DFT results

Calculations on the reaction [C6H17N2Si]* + Hf(NMe2)4 → NMe2* + [C6H17N2Si]Hf(NMe2)3* (Hf(NMe2)4 = tetrakis(dimethylamido)hafnium) at a full inhibitor layer of bis(dimethylamino)dimethylsilane (bound by SiMe2(NMe2)2 → SiC6H17N2* + ½ H2; 1.9 per nm²) on Ru(0001) (clean surface) (1.57 nm² cell, gas at 10 Pa) with transition-state theory on r²SCAN+rVV10 (remark: not checked against measurements; from a constrained structure, not a true saddle; the final products' energy is unknown; with estimated vibrations) yield a log10 of the net rate per site in s⁻¹, ignoring competing reactions (150 °C) of -25.3, a log10 of the net rate per site in s⁻¹, ignoring competing reactions (250 °C) of -21.8 and a log10 of the net rate per site in s⁻¹, ignoring competing reactions (350 °C) of -19.3.

Calculations on ZrO2:Sr (Pca2₁, 3.12% cation-site substitution, 1.56% of O sites vacant for charge balance) ((001) film at +1% biaxial strain, one quasi-random Zr31SrO63 cell, lowest unconstrained path found for polarization reversal in 32 formula units) with r²SCAN+rVV10 (remark: not checked against measurements) yield a switching barrier of 30.4 meV per formula unit.

With r²SCAN+rVV10, we obtain for the etch step (*Si)SiH3 + HF(g) + H2O(g) → *SiH + H2O(g) + SiH3F(g) (HF breaking the last Si-Si back bond, with H2O as the proton's relay) on Si(111), with one H on each top Si atom (1.15 nm² cell) (remark: this method missed its lab check on barriers) an activation barrier (from the adsorbed state) of 1.26 eV, a transition-state energy (relative to the separated reactants) of 0.55 eV and a reverse barrier (from the adsorbed products) of 1.90 eV.

Calculations on the reaction CCHCHCHCHO* → CCHCHCHCO* + H* on Rh(211) with RPBE//rev-vdW-DF2 yield an activation barrier from the adsorbed reactant of 0.53 eV.

With rev-vdW-DF2, we obtain for an ordered monolayer of the carboxylic acid C7H5F9O2 (R-COOH → RCOO* + H*, R = 1H,1H,2H,2H-perfluorohexyl, H* on a surface anion) on bare Cu2O(111) (2.15 molecules per nm², 2 per cell) (remark: this kind of calculation missed its lab check; such changes were mostly too negative; a non-stoichiometric surface may be more stable; protons moved, so the layer isn't quite the equation's product; includes a rearrangement of the surface) a change in work function on coating (the step in the vacuum level, with no band bending) of -0.44 eV.

With HISS, we obtain for a lithium atom occupying a gallium lattice site in beta-Ga2O3 (C2/m) (on the Ga site with 6 O neighbours at a mean 2.00 Å, net spin 1 μB at charge -1 and 0 μB at charge -2, in a metastable form at charge -1) (remark: such values missed their lab check) a relaxation energy (charge -1, from the geometry of charge -2) of 1.25 eV, a Huang Rhys factor (charge -1, from the geometry of charge -2) of 29, an effective phonon energy (charge -1, along the -1/-2 configuration coordinate) of 38 meV, a relaxation energy (charge -2, from the geometry of charge -1) of 1.42 eV, a Huang Rhys factor (charge -2, from the geometry of charge -1) of 29 and an effective phonon energy (charge -2, along the -1/-2 configuration coordinate) of 44 meV.

Calculations on the gas-phase reaction MoF5(NEt2) → MoF5 + NEt2 with a collision-limit estimate on r²SCAN-D4//PBE0-D3(BJ) (remark: not checked against measurements) yield a log10 of an upper bound on the high-pressure rate constant in s⁻¹ (200 °C) of -4.0, a log10 of an upper bound on the high-pressure rate constant in s⁻¹ (300 °C) of 0.2 and a log10 of an upper bound on the high-pressure rate constant in s⁻¹ (400 °C) of 3.2.

Calculations on Cu at the Ru/TiN coincidence phase boundary, (0001) plane of Ru against the N-terminated (111) plane of TiN (one solute atom per 1.01 nm², matched at 16:13 surface cells, rotated by 13.9°, TiN strained by 0.3% and 0.3%) with DFT-r2SCAN (remark: not checked against measurements; an idealized interface, with no sites tried inside the TiN) yield a free-surface segregation energy from a substitutional site in bulk Ru (negative if bound) (solute on the Ru fracture surface) of -0.81 eV.